DFT results

| Formula | Case | Functional | Remark | Result |
|---|---|---|---|---|
| a shorted capacitor of polar (Pca21) Hf0.5Zr0.5O2 (001) between Ti-ended TiN(111) electrodes | 8 cation planes thick, ordered alloy, rock-salt TiN strained to fit the film, abrupt single-domain model, polarization counted from cubic fluorite, polarized from bottom to top, with one added H atom between cation planes 5 and 6 from the bottom, one per 79 Å², neutral cell | spin-polarized r2SCAN+rVV10 on geometries relaxed without spin | not checked against measurements; the film became distorted at an interface | formation energy of the added H (relative to H2 at 0 K, uncorrected) -0.05 eV |
| amorphous In-Zn-O with In:Zn = 1:2 | In atom (with a share of the trapped electrons; neighbours O at 2.16, 2.20, 2.21 and 2.39 Å; nearest metal Zn at 2.83 Å; 1.82 Å from the defect) at an O vacancy with one H 2.4 Å away (charge -1; as H on metal; the missing O was bonded to 2 In and 2 Zn; the metals nearest to the vacant site are In at 1.8 Å, Zn at 2.2 Å, In at 2.4 Å, Zn at 2.4 Å and Zn at 3.5 Å) | LAK ΔSCF on r2SCAN geometries | not checked against measurements; a learned potential made the glass; it may ionize in a larger cell; metals trap two of the electrons, and in HSE06 such forms are almost never as stable as charge +1; without the cell's charged background, about 0.2 eV higher per unit of positive charge | core-level In 3d binding-energy shift (relative to its element's mean in the defect-free film) -0.80 eV |
| interstitial F in amorphous Ga-Zn oxide (Ga:Zn = 1:2) | charge -1, as a fluoride ion, with F bonded to Zn at 2.06 Å, Zn at 2.12 Å, Zn at 2.12 Å | r2SCAN | a learned potential made the glass | highest harmonic wavenumber of the defect's atoms, with the host held 341 cm-1; Bader charge of that F -0.80 e |
| product-side complex on the gas-phase ligand-exchange pathway from WH$_2$Cl$_3$ + AlH$_3$ to WH$_3$Cl$_2$ + AlH$_2$Cl | doublet spin state | ωB97X-V | - | Al-Cl distance (bond that the reaction forms) 2.10 Å; Al-Cl Mayer bond order (bond that the reaction forms) 1.18 |
| amorphous InGaZnO$_4$ cooled from the melt at 3 K/ps | Zn atom (bonded to 4 O at 1.95 to 2.13 Å), non-defective cell, melt-quench realization 6 | LAK on r2SCAN geometries | such values missed their lab check; a learned potential made the glass | quadrupole coupling C_Q of ⁶⁷Zn -18.9 MHz |
| O_i in the interfacial region of HfO$_2$ on Ge(001) | 5.9 Å into the amorphous HfO2 from interface 1, the upper (001) face of Ge against HfO2, bonded to 3 Hf + 1 O at charge 0, bonded to 3 Hf at charge -2 | HISS | one site in one model; one charge is only metastable; includes a wider rearrangement of the stack; the defect moves or rebonds away from this site; its depth differs with its charge; the same calculation in HSE06 missed its lab check | transition level above valence band of Ge (-1/-2) -0.84 eV |
| single He atom inserted into amorphous TiN | in one cell, at the highest saddle of the easiest endless path, with nearby atoms N 1.96, N 2.01, N 2.13, Ti 2.14, Ti 2.16, Ti 2.17 Å away | r2SCAN | a learned potential made the glass | Bader charge of He -0.09 e; rough partial volume of He 7.4 Å³; largest displacement of a host atom (one of N) 0.47 Å |
| interstitial B beneath the TiN(100) surface | 1.4 B atoms/nm², lowest-energy site 2.15–4.3 Å below the surface | r2SCAN+rVV10 on rescaled rev-vdW-DF2 geometries | the same calculation in rev-vdW-DF2 missed its lab check on pure metals | absorption energy (B taken from gaseous BH3 minus 3/2 H2, negative if exothermic) 4.58 eV; energy relative to B on the surface 3.89 eV |